Calculated properties

a 4-atom Mn cluster on monolayer 1T-PtSe2, lowest heaped or upright form
functional: r2SCAN+rVV10
remark: its magnetic state differs between methods
shortest Mn-Mn distance in the cluster: 2.67 Å
minimum distance to surface Se atoms: 2.51 Å
q$_B$(cluster): 2.12 e
μ$_{spin}$(cluster), Hirshfeld: 9.1 μ_B
adhesion energy from a single-point free-cluster reference at the supported geometry (positive if bound): 4.81 eV

surface reaction SiH$_2$Cl$_2$* → SiH$_2$Cl* + Cl* on silicon-terminated NiSi$_2$(111) precovered with 7.8 CO/nm², simulation cell of 1.15 nm² in the surface plane
functional: rev-vdW-DF2
remark: the layer has a lower arrangement that the search missed; counts from the reactant's rearranged layer; the top may be too high, as its layer is in a higher form than the reactant's; the layer is metastable
length of the breaking Cl-Si bond in the transition state: 2.17 Å
TS imaginary mode frequency with a frozen slab (absolute value): 148 cm⁻¹
net adsorbate charge at the transition state from Bader analysis: -0.21 e
ZPE difference between transition state and initial state: -0.06 eV

non-crystalline In–Ga–Zn oxide with [In]:[Ga]:[Zn] = 2:3:1, Zn atom (bonded to 5 O; to 4 O without the defect; 3.67 Å from the defect) at interstitial H (charge -1; as H on metal; nearest metals In at 1.8 Å, Ga at 1.9 Å, In at 2.5 Å, Zn at 2.6 Å and In at 3.2 Å)
functional: LAK on r2SCAN geometries
remark: such values missed their lab check; a learned potential made the glass; usually not the lowest form at this charge
QCC C_Q for Zn-67: 19.8 MHz

hydroxylated (001) face of monoclinic-phase HfO$_2$ bearing 7.6 bridging OH groups per square nanometer, C atom (bonded to 3 H and C) of intact adsorbed EtOH, adsorption density 0.95 nm⁻²
functional: HSE06 ΔSCF on r2SCAN+rVV10 geometries
remark: not checked against measurements
C 1s core-level shift relative to C bonded to 3 H and C in gas-phase EtOH: -0.12 eV

fluorinated anatase TiO2(101), with 5.2 terminal F and 5.2 bridging F per nm², surface F atom (bonded to Ti, and to Mo of the adsorbate; level with the adsorbate-free surface's top heavy atom) beside reacted MoO2Cl2 (turned into Cl2FMoO2 (with F from the slab, on F and Ti)), coverage 0.86 per nm²
functional: r2SCAN on r2SCAN+rVV10 geometries
remark: other products may be lower
Q$_{Bader}$ of F (ground state): -0.68 e
Q$_{Bader}$ of F (final state, incl. core-hole charge): 0.00 e

Zn_Hf point defect close to the interface of amorphous HfO$_2$ on amorphous InGaZn$_4$O$_7$, at a depth of 1.1 Å in amorphous HfO$_2$ from interface 2, 6-fold coordinated by O
functional: r²SCAN
remark: one site in one model; a metastable level in HSE06; involves a charge at which the stack's own anions bond to each other; the same calculation in HSE06 missed its lab check
ε(0/-1) − E$_{VBM}$, a-InGaZn$_4$O$_7$: 0.39 eV

ClF3 adsorbed on Si(111), with one Cl on each top Si atom, coverage 0.87 per nm², reacted: split into Cl (on Si), 2 × F (on Si) and SiFCl2 (with Cl2Si from the surface, unbound), 3 Cl-F bonds opened
functional: RPBE-D3//r2SCAN+rVV10
remark: not checked against measurements; other products may be lower
reactive chemisorption energy, gas-phase reference (negative = exothermic): -8.41 eV

Al$_2$Pt in #225, CaF2-type, uniaxial tensile stress along [111] superimposed on a fixed hydrostatic pressure of 8 GPa, other stresses relaxed, stress and strain measured from the pressurized state
functional: r²SCAN
remark: past the first instability in r2SCAN
shortest interatomic distance d(Pt–Al) at the highest stress for pairs that were neighbours before straining: 2.5 Å
d$_{max}$(Pt–Al) at peak stress over pairs that are neighbors at zero strain: 3.15 Å
shortest Al–Al bond length at peak stress among bonds present in the unstrained crystal: 2.83 Å
maximum Al-Al distance at maximum stress among pairs that are neighbors at zero strain: 3.35 Å

AlCo in #221, (211) face, Al site 1.06 Å under the highest surface atom, optimized 1×1 slab, 16.1 Å thick, cut between layers with spacing d = 1.15 Å, Co + Al termination at both top and bottom
functional: r²SCAN
z − z$_{bulk}$ (z along the outward surface normal): 0.09 Å
lateral displacement relative to the bulk-terminated position: 0.02 Å
net Bader charge: 1.84 e
shortest aluminum-cobalt distance: 2.375 Å

bare Pt(111) surface, ordered monolayer of the phosphonic acid C6H2F5O3P (R-PO(OH)2 → RPO3H* + ½ H2, R = pentafluorophenyl)
functional: optB88-vdW on rev-vdW-DF2 geometries
remark: not checked against measurements; a small difference, which magnifies errors; at one density or more, includes a rearrangement of the surface
reaction energy ΔE$_r$ per molecule inserted into the monolayer (from 3.00 to 3.75 molecules/nm², negative if downhill): -2.6 eV
reaction energy ΔE$_r$ per molecule inserted into the monolayer (from 3.75 to 4.28 molecules/nm², negative if downhill): -0.7 eV

H-covered Ru(0001) (θ = 1 ML, fcc sites), Al atom (bonded to H and 2 C, and to 2 Ru of the surface) of intact adsorbed AlHMe2, adsorption density 0.99 nm⁻²
functional: RPBE ΔSCF on r2SCAN+rVV10 geometries
remark: not checked against measurements; a bond of the surface opens
core-level Al 2p3/2 binding-energy shift (relative to Al bonded to H and 2 C in gaseous AlHMe2, after adding the adsorbate-free surface's work function): -2.40 eV

4H-SiC, nearest-neighbor $\mathrm{N_{C}}$–$\mathrm{Mg_{Si}}$ pair, 4H polytype, charge +1, spin 1, on the hexagonal site of C and the quasi-cubic site of Si, about Cs symmetry, nucleus: C with 3 Si at 1.85 to 1.86 Å and 1 Mg at 2.14 Å, 3.4 Å from the atom with the most spin
functional: DD-PBE0 on HSE06 geometries
isotropic ¹³C hyperfine coupling constant: 15.5 MHz
anisotropic ¹³C HFC A$_{aniso}$ (A∥ = A$_{iso}$ + 2A_aniso): 15.3 MHz
∫(ρ↑ − ρ↓) dV over the atom's Voronoi cell: 0.327 electrons

Ta(CH$_3$O)$_2$(NH$_2$)(ads) → Ta(CH$_3$O)$_2$(ads) + NH$_2$(ads) on ε-TaN(10-11) (N termination)
functional: harmonic transition-state theory on optB88-vdW//rev-vdW-DF2
remark: the same calculation in rev-vdW-DF2 missed its lab check on barriers
log10 of the forward rate coefficient in s⁻¹ at 200 °C: 8.1
log10 of the forward rate coefficient in s⁻¹ at 300 °C: 9.2
log10 of the forward rate coefficient in s⁻¹ at 400 °C: 9.9
log10 of the reverse rate constant in s⁻¹ at 300 °C, per site at unit coverages: 4.3

Al$_2$SbAs in #115, $\mathrm{Mo_{i}}$, ordered alloy
functional: r2SCAN+rVV10 with HSE06 band edges
remark: a lower state may be missing; such peaks were too low in GaN
emission maximum assuming radiative hole capture by a center of charge 0: 0.75 eV

monoclinic Ga$_2$O$_3$, nearest-neighbor $\mathrm{Zn_{Ga}}$–$\mathrm{S_{O}}$ pair, minimum-energy configuration at every charge state
functional: HSE06
remark: not checked against measurements
hydrostatic strain-induced shift in formation energy for charge state q = +1 at ΔV/V = -1.5%, with E$_F$ at the valence band maximum: 214 meV
hydrostatic strain-induced shift in formation energy for charge state q = +1 at ΔV/V = +1.5%, with E$_F$ at the valence band maximum: -215 meV
E$_{form}$(ε$_{biax}$ = -2%) − E$_{form}$(ε$_{biax}$ = 0), (001) plane, q = +1, E$_F$ = E$_V$: 276 meV
E$_{form}$(ε$_{biax}$ = +2%) − E$_{form}$(ε$_{biax}$ = 0), (001) plane, q = +1, E$_F$ = E$_V$: -187 meV
ΔE^f (q = +1, E$_F$ = E$_v$, σ ∥ [100], ε = -1%): -17 meV
ΔE^f (q = +1, E$_F$ = E$_v$, σ ∥ [100], ε = +1%): 19 meV

the aqueous cleavage of the Si-O bond of Si(OH)2F-OSi(OH)3 (a cluster model of SiO2) by F⁻, 6 further explicit waters, etchant at 1 mol/L, associative path
functional: r2SCAN-D4/SMD//B3LYP-D4
remark: this method missed its lab check; the change with temperature is unreliable
per-bond log10 TST rate (rate in s⁻¹) for 1 M etchant at T = 80 °C: 4.4

gaseous IrCp(CO)(CNMe), name: carbonyl(cyclopentadienyl)(methyl isocyanide)iridium
functional: G0W0@ωB97X-D3(BJ)//ωB97X-D3(BJ)
remark: not checked against measurements
E$_B$ of occupied level 13 (numbered from the HOMO, degenerate levels grouped): 15.7 eV
E$_B$ of occupied level 14 (numbered from the HOMO, degenerate levels grouped): 16.1 eV
E$_B$ of occupied level 15 (numbered from the HOMO, degenerate levels grouped): 17.6 eV
E$_B$ of occupied level 16 (numbered from the HOMO, degenerate levels grouped): 18.1 eV
E$_B$ of occupied level 17 (numbered from the HOMO, degenerate levels grouped): 18.1 eV
E$_B$ of occupied level 18 (numbered from the HOMO, degenerate levels grouped): 22.6 eV

clean Mo(110) surface, band of the torsion of CH3 bonded to C (one mode per cell) at the reacting site after the step Ru(dmbd)(CO)3 → Ru(dmbd)(CO)2* + CO* (dmbd = 2,3-dimethylbutadiene), lateral cell size 1.1 nm²
functional: rev-vdW-DF2
remark: such values missed their lab check in r2SCAN+rVV10; the product may have lower forms
vibrational frequency in the harmonic approximation: 316 cm⁻¹

a-InZnO (In:Zn = 1:2), Zn atom (bonded to 4 O; 3.08 Å from the defect) at an O vacancy (charge +2; the missing O was bonded to 2 In and 2 Zn; nearest metals Zn at 2.2 Å, Zn at 2.7 Å, In at 2.8 Å, In at 3.0 Å and Zn at 3.1 Å)
functional: r²SCAN
remark: not checked against measurements; a learned potential made the glass; without the cell's charged background, about 0.2 eV higher per unit of positive charge; with the core hole its sign may differ
initial-state ΔBE(Zn 1s) vs. the Zn mean in the defect-free film: 0.07 eV
Zn 1s BE shift (initial state only, same atom, defective minus pristine): 0.07 eV

AlGa$_3$P$_4$ in #215, $\mathrm{Au_{Al}}$, ordered alloy
functional: DD-RSH-CAM
shortest Au–P bond length, q = -2: 2.41 Å
displacement of Au from the lattice site in charge state -2: 0.01 Å

non-crystalline In–Ga–Zn oxide with [In]:[Ga]:[Zn] = 2:1:3, O atom (bonded to 1 In and 3 Zn; 3.44 Å from the defect) at an O vacancy (charge +2; the missing O was bonded to 3 In and 1 Zn; nearest metals In at 2.2 Å, Zn at 2.4 Å, In at 2.4 Å, In at 2.5 Å and Zn at 2.8 Å)
functional: r²SCAN
remark: not checked against measurements; a learned potential made the glass; without the cell's charged background, about 0.2 eV higher per unit of positive charge; with the core hole its sign may differ
initial-state ΔBE(O 1s) vs. the O mean in the defect-free film: 0.57 eV
O 1s BE shift (initial state only, same atom, defective minus pristine): 0.34 eV

the gas-phase ligand exchange Sn(CH3)4 + SiH3N(CH3)2 → Sn(N(CH3)2)(CH3)3 + SiH3CH3
functional: ωB97X-D3(BJ)
S(TS) − S(separated reactants) at 298 K and 1 bar on the singlet spin surface: -204.7 J/(mol K)
ZPE(TS) − ΣZPE(isolated reactants) for the singlet path: 9.8 kJ mol⁻¹

zinc-blende GaAs in F-43m, B on Ga's site next to a vacancy of Ga, charge -1, Cs symmetry, local vibrational mode: the 3rd highest of 3
functional: HSE06 at r2SCAN's lattice
harmonic vibrational frequency (64-site supercell, single k-point): 504 cm⁻¹

the reactant complex of the gas-phase protolysis AlH(CH3)2 + (CH3)3CNH2 → AlH((CH3)3CNH)(CH3) + CH4, singlet
functional: r2SCAN-D4//ωB97X-D3(BJ)
remark: not checked against measurements
relative enthalpy at 298 K (vs. separated reactants): -119.0 kJ mol⁻¹